Computed values

PBE0-D3(BJ)//ωB97X-D3(BJ) gives the gas-phase ion-pair formation e⁻ + ZrCpMe2 → ZrMe2⁺ + Cp⁻ + e⁻ (remark: not checked against measurements) a thermochemical threshold E_th(0 K) of 8.90 eV.
r²SCAN + Boltzmann transport with a constant mean free path predicts that PtYAs in #194 (r2SCAN lattice parameters and atomic positions) (remark: this method missed its lab check; the bands' parts of the mean Hall coefficient nearly cancel, so unequal scattering could change even its sign; so anisotropic that a polycrystal's value can lie far from the mean) has an apparent carrier concentration from the magnitude of the mean Hall coefficient at 295 K of 2.32 ×10²² cm⁻³ and a Hall mobility at 295 K divided by the mean free path in nm of 0.867 cm² V⁻¹ s⁻¹.
DFT-r2SCAN gives an interstitial H atom (H_i) in RhSi in #62 (other low-energy H position, 2 Rh + 2 Si coordination, distance to nearest ideal Rh site 1.55 Å) a minimum H-Rh distance of 1.69 Å and a minimum H-Si distance of 1.84 Å.
r²SCAN ΔSCF on r²SCAN+rVV10 geometries predicts that an N atom (in C2H7NSi; bonded to 2 C and Si) of the adsorbed product of the step N-H* + N-SiH(NMe2)2* → (N)2SiH(NMe2)* + HNMe2 (earlier: SiH(NMe2)3 binds at N-H and loses NMe2 as HNMe2) on β-Si3N4(0001) (6.0 NH2/nm², 6.0 NH/nm²) (adsorbed at an areal density of 0.67/nm²) (remark: its lab check passed, but had no case like this; the product may have lower forms) has a binding energy E_b of the nitrogen 1s level with respect to the vacuum level of the surface without adsorbates (calibrated to one measured line) of 402.40 eV, an E_B(N 1s) − E_B(substrate N 1s) of 1.98 eV, a N 1s BE shift from the substrate line (initial-state part only) of 1.26 eV and a screening component of the substrate-referenced nitrogen 1s binding-energy shift of 0.72 eV.